DFT results

SnSSe (P3m1), 2D sheet, 1 layer | BLYP+D3 (remark: doubtful) | electron affinity: 5.07 eV
(100) WGeSi surface (C2/m), 4.0 Å film | r²SCAN (remark: doubtful: it includes the strain energy of another functional's geometry) | E_surf: 1.92 J m⁻²
ReRu (P3m1), substitutional platinum impurity at the ruthenium site (site 3 of 5), 20% Pt | WC | mean density of states in a window of roughly ±0.4 eV centred on EF: 0.803 states/eV per atom
YBr (P-3m1), sheet, 2 layers | r2SCAN+D3(BJ) | WF: 4.51 eV